{"compound": "ScGeSe3", "space_group": "R-3, rhombohedral", "system": "light: lamp, lifetime: 1, gap: G0W0, bands: semilocal", "method": "G₀W₀@r2SCAN, with r2SCAN's spin-orbit correction", "computed bandgap of the PV cell absorber [eV]": 2.24}